optB88-vdW//rev-vdW-DF2 predicts that SiCl3CH3 adsorbed on the W(110) surface (remark: the same calculation in rev-vdW-DF2 missed its lab check) has a binding energy to the surface (negative if bound) of -0.69 eV and a formation energy relative to CH4(g), SiH4(g), HCl(g) and H2(g) of -3.15 eV.